{"formula": "o-hafnium oxide", "sg": "Pca21, No. 29", "case": "La_{Hf} defect, charge +1, spin 1, about C1 symmetry, nucleus: Hf with 7 O at 2.03 to 2.26 Å, 8.28 Å from the atom with the most spin", "xc": "DD-PBE0 on HSE06 geometries", "remark": "a lower, rearranged state exists; the defect's images may have set the spin's place; the electron may be partly the host's own; the isotropic part lacks core polarization", "¹⁷⁷Hf Fermi contact hyperfine interaction [MHz]": 6.21, "¹⁷⁷Hf dipolar HFC A_dip (A∥ = A_iso + 2A_dip) [MHz]": 2.57}